Crystal & System & Theory & Remark & Result \\
\hline
freestanding HfO2 membrane with (100) faces and 6 cation layers, derived from the monoclinic P21/c polymorph & +3% in-plane biaxial strain, unpassivated & one-shot HSE06 on r2SCAN+rVV10 orbitals and geometries & not checked against measurements; the k-mesh can miss a band edge & mean IE of the two faces 8.32 eV; electron affinity averaged over both surfaces 3.04 eV; calculated energy gap (counting any surface states) 5.3 eV \\
Pca2_1 ZrO2 (011) slab in vacuum (8 cation layers) & c-axis polarization, 1 HF added to each side of the slab, in-plane cell area 38 Å² & r2SCAN+rVV10 & not checked against measurements; it may have no barrier to the lower form; sensitive to the arrangement of H; only metastable; the k-mesh can miss a band edge & ionisation potential at the positive polar surface 6.55 eV; ionisation energy at the polarisation's negative face 8.34 eV; χ (P⁺ surface) 3.16 eV; electron affinity of the negative polar surface 4.96 eV; calculated energy gap (counting any surface states) 3.4 eV \\
a free-standing (100) film of 8 cation layers cut from tetragonal (P42/nmc) Hf0.5Zr0.5O2 & indexed on a 3.6 × 3.6 × 5.2 Å cell, Hf and Zr in alternate planes, with 1 H2O taken up on each face per 37 Å² cell & one-shot HSE06 on r2SCAN+rVV10 orbitals and geometries & this method missed its lab check; it may have no barrier to the lower form; sensitive to the arrangement of H; only metastable; the k-mesh can miss a band edge & ionisation energy from the bulk band edge (face with the higher vacuum level) 8.59 eV; ionisation energy from the bulk band edge (face with the lower vacuum level) 7.54 eV \\